{"formula": "Ag7Cd", "sg": "Fmmm, #69", "xc": "DFT (r2SCAN)", "density [g/cm³]": 10.23, "mean distance to the nearest neighbour [Å]": 2.897, "lattice constant a [Å]": 5.795, "lattice constant b [Å]": 8.317, "lattice constant c [Å]": 11.68, "mean distance from the Cd site to its 12 nearest neighbours [Å]": 2.926}
{"formula": "TiPt3Al5", "sg": "Imm2, #44", "case": "+3% [100] uniaxial strain", "xc": "DFT (r2SCAN)", "lattice constant a [Å]": 4.345, "lattice constant b [Å]": 12.37, "lattice constant c [Å]": 5.905, "density [g/cm³]": 8.035, "mean distance to the nearest neighbour [Å]": 2.556, "shortest distance from Ti to its first shell of neighbours [Å]": 2.554}
{"formula": "sodium tetraselenophosphate (Na3PSe4)", "sg": "Pmn2_1, #31", "xc": "DFT (PBEsol)", "energy of formation [eV/atom]": -0.65}
{"formula": "TaIr6Ni2", "sg": "C2/m", "xc": "MACE-MPA-0 (machine-learned potential)", "energy of formation [eV/atom]": -0.23}
{"formula": "Pb4S2SeTe", "sg": "R-3m, #166", "case": "R-3m configuration, 40% heteroatomic pairs", "xc": "DFT (r2SCAN)", "volume [Å³/atom]": 29.3}
{"formula": "Cd2Zr3O8", "sg": "C2/m, #12", "xc": "SevenNet-l3i5 (machine-learned potential)", "energy of formation [eV/atom]": -2.56}
{"formula": "hcp Ta", "sg": "P63/mmc", "xc": "SCAN", "density of states within about 0.2 eV of the Fermi level [states/eV per atom]": 1.204, "mean Fermi velocity [10⁵ m/s]": 5.201}
{"formula": "calcium selenite (CaSeO3)", "sg": "P2_1/c, #14", "case": "(010) plane strained biaxially by -0.75%", "xc": "DFT (r2SCAN)", "remark": "doubtful", "hole mass (harmonic mean over directions) [m_e]": 3.687}
{"formula": "AuPS2", "sg": "Pm", "xc": "r2SCAN+D3(BJ)", "lattice constant a [Å]": 5.297, "lattice constant b [Å]": 3.216, "lattice constant c [Å]": 5.521, "density [g/cm³]": 5.565, "mean distance to the nearest neighbour [Å]": 2.103, "β of the conventional cell [°]": 112.1}
{"formula": "Cu5SnSi", "sg": "P4/mmm", "case": "-3% uniaxial strain along [110]", "xc": "PET-OMat-S (machine-learned potential)", "energy relative to the unstrained cell [meV/atom]": 2.777, "uniaxial stress, positive in tension [GPa]": -2.211}
{"formula": "Mg4IrPtAl2", "sg": "P-6m2, #187", "case": "6 GPa", "xc": "LAK", "reflectance at 589 nm [%]": 43.41, "refractive index at 589 nm": 2.864, "extinction coefficient at 589 nm": 2.305, "refractive index at 193 nm": 1.322, "extinction coefficient at 193 nm": 1.776}
{"formula": "Pt5Sn2", "sg": "P4/mmm, #123", "case": "+1% [110] uniaxial strain", "xc": "hybrid DFT (HSE06)", "computed band gap [eV]": 0.00}
{"formula": "CaMg6La", "sg": "P-6m2, #187", "xc": "DFT (r2SCAN)", "energy of formation [eV/atom]": -0.06}
{"formula": "K2SnSeTe", "sg": "P2_1/m, #11", "xc": "DFT (r2SCAN)", "remark": "doubtful", "onset of strong absorption (10 per μm) [eV]": 1.675, "reflectance at 589 nm [%]": 18.12}
{"formula": "CuAg2N", "sg": "C2/m, #12", "xc": "LDA+U", "volume [Å³/atom]": 12.7}
{"formula": "PbCd3S4", "sg": "Pm", "xc": "B3LYP", "onset of strong absorption (10 per μm) [eV]": 3.273, "reflectance at 589 nm [%]": 18.35, "refractive index at 589 nm": 2.499, "extinction coefficient at 589 nm": 0.000, "refractive index at 193 nm": 2.369, "extinction coefficient at 193 nm": 1.782}
{"formula": "NbRh5", "sg": "Cmmm, #65", "xc": "MACE-MPA-0 (machine-learned potential)", "remark": "without LO-TO splitting", "top optical phonon [cm-1]": 199}
{"formula": "CsAlTe2", "sg": "Immm, #71", "case": "8 GPa", "xc": "hybrid DFT (HSE06)", "computed band gap [eV]": 1.75}
{"formula": "Ba3ScTi2O9", "sg": "P-3m1, #164", "xc": "TM", "computed band gap [eV]": 0.00}
{"formula": "Fe6InSb", "sg": "P4/mmm, #123", "case": "(001) plane strained biaxially by +3.6%", "xc": "hybrid DFT (HSE06)", "computed band gap [eV]": 0.00}
{"formula": "CsTe", "sg": "P-62m, #189", "case": "0.5 GPa", "xc": "hybrid DFT (HSE06)", "computed band gap [eV]": 1.35}
{"formula": "layered perovskite Ca3Ti2O7", "case": "(001) plane strained biaxially by -0.75%", "xc": "DFT (r2SCAN)", "volume [Å³/atom]": 11.9}
{"formula": "GeSi4C4Sn", "sg": "I-4, #82", "xc": "DFT (r2SCAN)", "bulk modulus [GPa]": 166}
{"formula": "CuNbO3", "sg": "P2_1/c, #14", "case": "(100) plane strained biaxially by +1.6%", "xc": "DFT (r2SCAN)", "remark": "doubtful: two programs disagree under PBEsol", "shortest distance from Nb to its first shell of neighbours [Å]": 1.881, "longest distance from Nb to its first shell of neighbours [Å]": 2.229}